The reaction Mo(CO)6 → Mo(CO)5* + CO* at a full inhibitor layer of butyltrihydroxysilane (bound by Si(nBu)(OH)3 → SiC4H11O3* + ½ H2; 5.6 per nm²) on clean (100) surface of TiN (A = 1.78 nm², P = 10 Pa) was studied in transition-state theory on rev-vdW-DF2//r²SCAN+rVV10 (remark: not checked against measurements; a structure isn't fully relaxed; a surface atom is drawn up, over an unknown barrier; from a constrained structure, not a true saddle; its electronic state is in doubt; with estimated vibrations), where its log10 of the forward rate constant from the adsorbed state (s⁻¹) at 250 °C equals -86.1.